Simulation summary

Within r²SCAN, LiCuO in Cmme is found to have a density of 4.73 g/cm3, an energy relative to competing phases of 41 meV per atom and a cohesive energy per atom of 4.03 eV/atom.

Re$_{3}$SiAs$_{6}$ in R-3m, no. 166 was studied in r²SCAN+rVV10, where its E$_{f}$ equals -0.2 eV/atom.